Simulation summary

Ga₂Ag₃Ca [Cmmm] by PET-OMAD-S (machine-learned potential) → formation energy -0.28 eV/atom
Hg₃Mg₂Te₅ [I4̄m2] by LDA (remark: doubtful: it includes the strain energy of another functional's geometry) → formation energy -0.37 eV/atom
Ni₃RuY₄ [P4/mmm] by r2SCAN → density 6.832 g/cm³, mean distance to the nearest neighbour 2.911 Å, lattice constant a 3.378 Å, lattice constant c 13.48 Å, mean distance from the Ni site to its 8 nearest neighbours 2.925 Å
CdSiF6 [R-3], on the lattice of HgSiF6 by HSE03 → calculated band gap 7.13 eV
cubic TiS₂ [Fd3̄m], +4.5% shear deformation between [110] and [001] by PET-OMat-S (machine-learned potential) → energy relative to the unstrained cell 4.100 meV/atom, shear stress 1.483 GPa
WLiRbO₄ [I4̄] by PBEsol (remark: doubtful) → hole mass (harmonic mean over directions) 4.460 m_e
ZnMoO4 [I41/a] by B1WC → calculated smallest direct gap 3.195 eV [experimental value: ZnMoO4 (wolframite, P2/c): band gap = 3.22 eV]
Ru₄GeSi₃ [R3] by PET-OMat-S (machine-learned potential) → lowest optical phonon at the zone centre (negative if imaginary) 136.0 cm⁻¹, mean lattice thermal conductivity at 300 K 6.734 W/(m K), lattice thermal conductivity across the c axis at 300 K 6.572 W/(m K), lattice thermal conductivity along the c axis at 300 K 7.059 W/(m K), mean lattice thermal conductivity at 300 K with a single isotope of each element 6.859 W/(m K)
HP1-SiS2 [P21/c], +2.4% uniaxial strain along [010] by rMGGAC → calculated smallest direct gap 4.343 eV
CdPd₇ [Fm3̄m], -2.4% [110] uniaxial strain by GFN1-xTB (tight binding) (remark: without LO-TO splitting) → highest zone-center phonon 193 cm-1
ReMoS4 [Amm2] by r2SCAN+D3(BJ) → volume 18.0 Å³/atom
SiC3N4 [Pm] by PBEsol+D3 → hole mass (harmonic mean over directions) 0.710 m_e
TiZrHfN₃ [P3m1] by PBEsol → density of states within about 0.2 eV of the Fermi level 0.340 states/eV per atom, shear modulus (Hill average) 172.1 GPa, Young's modulus (Hill average) 427.3 GPa, elastic constant C11 489.9 GPa, elastic constant C12 144.7 GPa, elastic constant C13 189.6 GPa
PtPdSe4 [P21/c], +4.5% biaxial strain in the (001) plane by rVV10 → energy relative to the unstrained cell 28.75 meV/atom, mean in-plane stress, positive in tension 3.743 GPa
CaO [P4₂/mnm] by evGW0@r2SCAN → calculated smallest direct gap 4.991 eV [experimental value: CaO (NaCl type, Fm-3m): smallest direct gap = 6.88 eV (single crystal, 2 K, direct gap at X point)]
GaAl3N4 [C2/m] by HSE06+BSE → refractive index at 589 nm with excitons 2.394
ZnPb₃Se₄ [Amm2] by PBEsol (remark: without LO-TO splitting) → highest zone-center phonon 170 cm-1
BiAlNaH [P6₃mc] by PBEsol → calculated smallest direct gap 0.815 eV
NiMg₂O₃ [Immm], -0.5% [100] uniaxial strain by OFR2 → largest spin moment on one atom 1.510 μB, energy relative to the unstrained cell 0.247 meV/atom, uniaxial stress, positive in tension -1.535 GPa
Zn₄CdSeTe₄ [R3m] by r2SCAN → hole mass (harmonic mean over directions) 0.285 m_e
TiMoSi [P-62m] by PBEsol (remark: doubtful) → resistivity from phonons at 300 K (in the basal plane) 200.7 μΩ cm, resistivity from phonons at 300 K (along c) 69.74 μΩ cm, electron-phonon coupling constant λ 1.228, electrons' mean free path at 300 K 1.260 nm
MoZr₄ [I4/m], at the lattice parameters of Ti₄Mo by PBEsol → resistivity at 300 K 28.6 μΩ cm
MgBa₃O₄ [Pm3̄m] by PBEsol → calculated band gap 0.51 eV
SnTi₄S₅Se₅ [P3m1] by rVV10 (remark: without LO-TO splitting) → highest zone-center phonon 338 cm-1